Q: What does HSE06+D3(BJ)//r2SCAN+rVV10 give for a 6-atom Pd cluster on α-cristobalite SiO2(101) at 4.9 F nm⁻² (lowest form found, unreacted with the surface) (remark: the same calculation in r2SCAN+rVV10 missed its lab check; includes a change of depth between the clusters)?
A: The dissociation energy into adsorbed 4-atom and 2-atom clusters is 2.47 eV.

Task: estimate the PBEsol result for a 6-atom Mo cluster on bare α-MoO3(010) (lowest form found, unreacted with the surface) (remark: the same calculation in r2SCAN+rVV10 missed its lab check; an atom lies within the surface; includes a change of depth between the clusters; a larger cell may hold a lower, longer shape).
Answer: dissociation energy into adsorbed 4-atom and 2-atom clusters -1.18 eV